First-principles data

Y4SiAsS2 in P2/m, No. 10, Ge_{Si} center, 1 out of 4 by DFT (LDA) (remark: doubtful: it includes the strain energy of another functional's geometry) -> substitutional energy -0.34 eV
sanmartinite (ZnWO4), Re_{W} center, 1 out of 4 by vdW-DF-C09 -> total magnetization of the cell 1 Bohr magnetons, largest local magnetic moment (spin contribution) 0.548 Bohr magnetons